Task: estimate the r²SCAN+rVV10 result for a C atom (bonded to 3 H and C; one of 12 alike) of intact adsorbed Hf(OtBu)4 on bare Ru(0001) slab (coverage 0.63 per nm²).
Answer: shortest bond length C-H 1.09 Å, longest bond length C-H 1.10 Å, bond length C-C 1.52 Å and height above the adsorbate-free surface's top heavy atom 3.2 Å

Task: estimate the r²SCAN+rVV10 result for a C atom (in C9H23HfN3; bonded to 2 H, N and C; one of 2 alike) of the adsorbed product of the step O-Hf(NEtMe)3* + O → O-Hf(NEtMe)2(NMeCHMe)* + OH (earlier: Hf(NEtMe)4 binds at O-H and loses NEtMe as HNEtMe) on hydroxylated monoclinic HfO2(-111) surface (2.3 terminal OH/nm², 2.3 bridging OH/nm²) (coverage 0.76 per nm²) (remark: the product may have lower forms).
Answer: shortest bond length C-H 1.09 Å, longest bond length C-H 1.10 Å, bond length C-N 1.48 Å, bond length C-C 1.52 Å and height above the adsorbate-free surface's top heavy atom 1.5 Å

Task: estimate the r²SCAN+rVV10 result for a C atom (bonded to 3 H and N; one of 2 alike) of intact adsorbed 1,3-dimethylimidazol-2-ylidene on hydroxylated anatase TiO2(001), with 4.7 terminal OH per nm² (coverage 0.78 per nm²) (remark: the real surface's full reconstruction is left out; at best metastable, as a reacted form is lower).
Answer: shortest bond length C-H 1.08 Å, longest bond length C-H 1.09 Å, bond length C-N 1.46 Å and height above the adsorbate-free surface's top heavy atom 1.3 Å

Q: What does r²SCAN+rVV10 give for a C atom (bonded to 3 H and C; C-C 1.55 Å) of intact adsorbed ZnEt2 on (0001) surface of AlN with three fluorine atoms for every four outermost aluminum atoms (coverage 1.00 per nm²) (remark: the slab has an unscreened polarization field; at best metastable, as a reacted form is lower; a bond of the surface opens)?
A: The shortest bond length C-H is 1.09 Å, the longest bond length C-H is 1.11 Å and the height above the adsorbate-free surface's top heavy atom is 0.5 Å.

Task: estimate the r²SCAN+rVV10 result for a C atom (in C2H5Zn; bonded to 3 H and C) of the adsorbed product of the step ZnEt2 → ZnEt* + Et* on 0.5 ML O(3-fold hollow)/W(110)-(2×1) (coverage 0.88 per nm²) (remark: the product may have lower forms).
Answer: shortest bond length C-H 1.09 Å, longest bond length C-H 1.10 Å, bond length C-C 1.53 Å and height above the adsorbate-free surface's top heavy atom 3.3 Å

Q: What does r²SCAN+rVV10 give for a C atom (bonded to 3 H and N; one of 8 alike) of intact adsorbed Zr(NMe2)4 on clean (110) surface of GaAs (coverage 0.74 per nm²)?
A: The shortest bond length C-H is 1.09 Å, the longest bond length C-H is 1.10 Å, the bond length C-N is 1.45 Å and the height above the adsorbate-free surface's top heavy atom is 4.4 Å.

Q: What does r²SCAN+rVV10 give for a C atom (in C4H11NSi; bonded to 2 H, N and C) of reacted SiH3(NEt2) (split into C4H11NSi (on Mo) and 2 × H (on Mo)) on bare Mo(110) slab (coverage 0.89 per nm²) (remark: other products may be lower)?
A: The shortest bond length C-H is 1.09 Å, the longest bond length C-H is 1.10 Å, the bond length C-N is 1.49 Å, the bond length C-C is 1.52 Å and the height above the adsorbate-free surface's top heavy atom is 3.3 Å.

Q: What does r²SCAN+rVV10 give for a C atom (bonded to 3 H and Al; one of 2 alike) of intact adsorbed AlMe2Cl on clean (10-10) surface of GaN (coverage 1.01 per nm²) (remark: at best metastable, as a reacted form is lower)?
A: The shortest bond length C-H is 1.09 Å, the longest bond length C-H is 1.10 Å, the bond length C-Al is 1.96 Å and the height above the adsorbate-free surface's top heavy atom is 2.6 Å.